DFT results

| formula | symmetry | case | functional | remark | result |
|---|---|---|---|---|---|
| magnesite (magnesium carbonate) | - | - | GW (G0W0@PBE) | - | calculated minimum vertical band gap 8.776 eV |
| ordered ZnS$_{0.5}$Se$_{0.5}$ | R3m, rhombohedral | - | PET-OMat-S (machine-learned potential) | - | isotropic shear modulus μ (Hill approximation) 30.45 GPa; isotropic Young's modulus in the Voigt–Reuss–Hill (VRH) scheme 78.40 GPa; relative energy E$_{rel}$ (reference: Cm structure) 4.80 meV per atom |
| Sc$_2$InN$_3$ | C2/m, monoclinic | C2/m order with 50% unlike pairs | DFT (PBE) | - | volume per atom 12.1 A^3/atom |
| O3-NaCoO2 | R-3m | +0.8% uniaxial strain along [1-100] | vdW-DF2 | - | E(ε) − E(0) 0.518 meV per atom; longitudinal stress in uniaxial tension (+) or compression (−) 2.047 GPa |
| VPt$_2$S$_3$Se$_3$ | P3m1, trigonal | - | DFT-LDA | - | DOS within ~0.2 eV of E$_F$ 0.296 states/eV per atom; spin polarisation near the Fermi level 73.79 %; largest local spin magnetic moment μ$_{spin}$ 1.377 Bohr magnetons |
| NiFePBr | - | nanosheet, +0.8% uniaxial strain in its plane, at right angles to a shortest lattice vector | PET-OMat-S (machine-learned potential) | - | E(ε) − E(0) 0.237 meV per atom; 2D uniaxial stress σ (positive in tension) 0.294 N/m |
| FeNiO$_4$ | - | nanosheet | DFT (PBEsol) | - | average nearest-neighbor distance 1.855 Å; distance between the outermost atomic planes 1.894 Å; lattice parameter a 2.778 Å; b 4.846 Å; average nearest-neighbor distance at the 6-coordinate Fe site 1.860 Å |
| ordered GeZr$_{0.5}$Ti$_{0.5}$O$_3$ | I4mm, tetragonal | - | DFT-LDA | doubtful: it includes the strain energy of another functional's geometry | enthalpy of formation -2.47 eV/atom |